{"formula": "(11-20)-oriented Ni2PdCo3 surface", "sg": "P3m1", "case": "7.6 Å film", "xc": "DFT (PBEsol)", "workfunction [eV]": 4.57}
{"formula": "Co3Ga", "sg": "Fm-3m", "case": "Ir substituting for Co (next to 8 Co), 1 in 24", "xc": "r2SCAN meta-GGA", "remark": "doubtful", "total spin moment ms of the cell [Bohr magnetons]": 38.63}
{"formula": "Zr4PN2", "sg": "Cmcm", "case": "substitutional O on the N site, 1 in 8", "xc": "MACE-MPA-0 (machine-learned potential)", "substitution energy [eV]": -1.68}
{"formula": "Hf2ZrNbS8", "sg": "Pm", "case": "neutral S vacancy (site 1 of 8), 24-atom cell", "xc": "r2SCAN meta-GGA", "density of electronic states g(E) within roughly 0.4 eV on either side of the Fermi level [states/eV per atom]": 0.358}
{"formula": "In5N2PAs2", "sg": "R3m", "xc": "PET-OMAD-S (machine-learned potential)", "ΔHf [eV atom⁻¹]": 0.06}
{"formula": "Y2RhGa3", "case": "(10-10) film, about 14 Å thick (on the ordered crystal's own axes), with Pb for the outermost Ga", "xc": "DFT (PBEsol)", "workfunction [eV]": 3.22}
{"formula": "Sr4PoS3", "sg": "Pm-3m", "xc": "DFT (PBEsol)", "low-frequency dielectric constant": 16.2}
{"formula": "(100)-oriented Pb5SSe2Te2 surface", "sg": "Imm2", "case": "8.8 Å film", "xc": "DFT-LDA", "electron affinity χ [eV]": 3.94}
{"formula": "Sn2Ir", "sg": "Fm-3m", "case": "substitutional Ti on the Sn site, 1 in 16", "xc": "OFR2", "remark": "doubtful: it includes the strain energy of another functional's geometry", "substitution energy [eV]": -1.31}
{"formula": "TaMoN", "sg": "P4/nmm", "case": "La substituting for Ta, 1 in 8", "xc": "HSE06 hybrid DFT", "substitution energy [eV]": 1.97}
{"formula": "SnMgSb2", "sg": "I-42d", "xc": "vdW-DF3-opt1", "remark": "doubtful: the gap is so narrow that the bands may be inverted", "average electron effective mass [m₀]": 0.03}
{"formula": "SrB2S4", "sg": "P2/m", "case": "substitutional As on the S site (site 1 of 2), 1 in 16", "xc": "mBJ", "total spin moment ms of the cell [Bohr magnetons]": 1, "maximum local spin moment [Bohr magnetons]": 0.403}